Si4C (Cm, no. 8) (-0.5% (0001) biaxial strain) was studied in PET-OMAD-S (machine-learned potential), where its energy relative to the unstrained cell equals 0.444 meV/atom and its mean in-plane stress, positive in tension equals -0.896 GPa.
Within SevenNet-l3i5 (machine-learned potential), AuMg3 (P63/mmc, no. 194) (-1.6% (0001) biaxial strain) is found to have an energy relative to the unstrained cell of 4.004 meV/atom and a mean in-plane stress, positive in tension of -2.028 GPa.
A two-dimensional structure of SnSSe (isotropic in-plane strain of +2.4%) was studied in SCAN, where its energy relative to the unstrained cell equals 12.91 meV/atom and its mean in-plane stress, positive in tension equals 2.039 N/m.
TiSiO4 (I41md, no. 109) (+1.5% (100) biaxial strain) was studied in MACE-MPA-0 (machine-learned potential), where its energy relative to the unstrained cell equals 8.020 meV/atom and its mean in-plane stress, positive in tension equals 8.899 GPa.
Within LDA, RbBr (Pm-3m, no. 221) (-1% (001) biaxial strain) is found to have an energy relative to the unstrained cell of 0.994 meV/atom and a mean in-plane stress, positive in tension of -0.516 GPa.
Within PBE+D3(BJ), Mo2S3Se (P3m1, no. 156) ([1-100] axis strained by +3%, remaining dimensions unchanged) is found to have an energy relative to the unstrained cell of 10.31 meV/atom and a uniaxial stress, positive in tension of 5.966 GPa.
Within MACE-MPA-0 (machine-learned potential), CuAl2-type In2Ag (+1.2% (100) biaxial strain) is found to have an energy relative to the unstrained cell of 0.981 meV/atom and a mean in-plane stress, positive in tension of 0.547 GPa.
Within PET-OMAD-S (machine-learned potential), NbTi2CN2 (Amm2, no. 38) (-0.5% (100) biaxial strain) is found to have an energy relative to the unstrained cell of 0.924 meV/atom and a mean in-plane stress, positive in tension of -3.086 GPa.